IrZr₆N₄ in Cmcm
functional: DFT (r2SCAN)
mean atomic volume: 14.3 Å^3/atom

TiAg₃S₄ in P-43m
functional: r2SCAN+rVV10
interband ε_2 at 0.5 eV: 2.9
interband ε_2 at 0.75 eV: 0.28
interband ε_2 at 1 eV: 0.00
interband ε_2 at 1.25 eV: 0.04
interband ε_2 at 1.5 eV: 1.6
interband ε_2 at 2 eV: 0.84